Within PBE, cubic Zr<sub>4</sub>H<sub>7</sub>O in P-43m is found to have an energy of mixing from ZrH2 and ZrO2 in the Fm-3m structure of 28.81 meV/atom.